Simulation summary

r2SCAN meta-GGA predicts that the P-4m2 phase of InAlP₂ with magnesium substituted for 3.12% of its aluminum atoms (3.4×10²⁰ dopants per cm³) (ordered alloy, neutral dopants in a periodic supercell, undoped r2SCAN lattice parameters) (remark: not checked against measurements) has a spin-orbit correction to the Fermi level's depth below the valence band maximum of the undoped host with rigid bands at the same hole density of 0.024 eV. r2SCAN+rVV10+SOC predicts that WS₂ (2H, freestanding monolayer, 2% biaxial tension) with P in place of one S atom (remark: such values missed their lab check) has an acceptor level (0/-) above E_v of 0.51 eV, an acceptor level (0/-) below E_c of 0.92 eV and a vacuum-referenced (0/-1) charge transition level of -5.28 eV. RPBE on rescaled r2SCAN geometries predicts that a freestanding 0.94-nm-diameter nanowire oriented along the [100] direction of Al₃Zr [I4/mmm, no. 139] (D0_23, 16-atom axial repeat (Al₁₂Zr₄)) (remark: this method missed its lab check on elements' work functions) has a Φ of 3.67 eV. r2SCAN meta-GGA gives Mn on Ga's site next to Si on Ga's site in wurtzite GaN [P63mc] (charge 0, Cs symmetry, local vibrational mode: the 6th highest of 8, in a phonon gap) a fractional contribution of the defect's silicon atom to the kinetic energy of the mode of 0.41, a mode kinetic energy fraction on N at 1.79 Å from the defect's Si of 0.11, a mode kinetic energy fraction on N at 1.74 Å from the defect's Si of 0.09, a mode kinetic energy fraction on N at 1.78 Å from the defect Si atom (higher value of 2 such neighbors) of 0.04, a fraction of the mode's kinetic energy on an N atom 1.78 Å from the defect's Si (smaller fraction of 2 such atoms) of 0.04 and an angle between the c axis and the displacement of the defect Si atom of 40 °.